Calculated properties

compound	system	functional	remark	infrared intensity per cell for polarization perpendicular to the surface [km/mol]
SiO2 (amorphous, surface OH: 4.1 nm⁻²)	band of the bend of OH bonded to Si (mixed with the motion of the slab's own bonds; the lower in wavenumber of 2 such; one mode per cell) at the reacting site before the step O-H* + SiH2I2 → O-SiH2I* + HI, supercell cross-section 1.5 nm²	r²SCAN+rVV10	not checked against measurements; one small patch, and a learned potential made the glass; less sure, as it couples to atoms that were held	20